Compound; Symmetry; Case; Functional; Remark; Result
C; Fd-3m; Al on C's site next to B on C's site, charge +1, spin 1/2, about Cs symmetry, nucleus: Al with 3 C at 1.80 to 1.84 Å and 1 B at 1.92 Å, part of the defect, 1.84 Å from the atom with the most spin; hybrid DFT (HSE06); "probably depends on the cell's size; the isotropic part lacks core polarization"; "principal ²⁷Al hyperfine value (smallest in size) -25.9 MHz; principal ²⁷Al hyperfine value (middle in size) -81.0 MHz; principal ²⁷Al hyperfine value (largest in size) -84.6 MHz"
alpha-Al₂O₃; -; substitutional Tc impurity at the Al site, net spin moment: 2 μB for charge 0, 1 μB for charge -1; DFT (r2SCAN); -; "mass-weighted displacement ΔQ between the charge states (0/-1) 0.99 amu^½ Å; largest displacement of an atom between the charge states (0/-1) 0.08 Å"
Mo₂C; Pbcn, no. 60; Ge impurity, element-rich limits at μi = μi(pure element) or where a vacancy formation energy reaches zero, other compounds neglected; optB86b-vdW on r2SCAN geometries; not checked against measurements; "equilibrium activation energy of diffusion as an interstitial, from its most stable site (Mo-rich) 2.94 eV; equilibrium activation energy of diffusion as an interstitial, from its most stable site (C-rich) 3.22 eV"
Sb interstitial in a-SiBCN with 8% H; -; total charge +2, EF halfway between the band edges, sample mean over cells with the metal at each cell's lowest-energy site; DD-PBE0 on r2SCAN geometries; "not checked against measurements; the glass is a bond-switching model; the guest binds to a flaw of the glass in some cells; charge or spin leaves the guest in some cells; the glass settled further in some cells"; solution energy (against a free Sb atom) -0.09 eV
the reaction CH3C(CH)NH2* → CH2C(CH)NH2* + H* on Al/Cu-terminated θ-CuAl2(101); -; -; harmonic transition-state theory on rev-vdW-DF2; "this method missed its lab check on barriers; the surface itself rearranges"; log10 of the backward rate constant in s⁻¹ (300 °C, per site at unit coverages) 6.2
orthorhombic antipolar ZrO₂ (space group No. 61, Pbca) containing terbium on 18.8% of its cation sites and charge-balancing oxygen vacancies on 4.69% of its O sites; -; 0 GPa, Zr₂₆Tb₆O₆₁ quasirandom supercell, single configuration; HSE06 on r2SCAN+rVV10 geometries; "not checked against measurements; the polar phase is strongly distorted; a more distorted form of the stress-free polar phase is lower; the antipolar phase is strongly distorted; a more distorted form of the stress-free antipolar phase is lower; 4f levels left out"; "highest filled level relative to the polar Pca21 phase's (aligned at the anions) -0.01 eV; lowest empty level relative to the polar Pca21 phase's (aligned at the anions) -0.06 eV"
hydroxylated MgO(111), with 13.1 bridging OH per nm²; -; reaction O-H* + Ti(NMe2)4 → O-Ti(NMe2)3* + HNMe2 (first ligand exchange), 0.91 nm² cell; r2SCAN+rVV10; crowded by its periodic images; "H-N distance at the transition state (a bond that the reaction forms) 1.39 Å; Ti-O distance at the transition state (a bond that the reaction forms) 1.91 Å; O-H distance at the transition state (a bond that the reaction breaks) 1.18 Å; Ti-N distance at the transition state (a bond that the reaction breaks) 2.32 Å; lower bound on the transition state's imaginary frequency 1110 cm-1"
α-cristobalite SiO2(101) with 4.9 single silanols per nm²; -; "V atom (in C9H22O4V; bonded to 4 O, and to O of the surface) of the adsorbed product of the step O-H* + VO(OiPr)3 → O-V(OH)(OiPr)3*, coverage 0.61 per nm²"; HSE06 ΔSCF on r2SCAN+rVV10 geometries; "not checked against measurements; the product may have lower forms; less sure for a transition metal in a compound"; core-level V 2p3/2 binding-energy shift (relative to V bonded to 4 O in gaseous VO(OiPr)3) 1.07 eV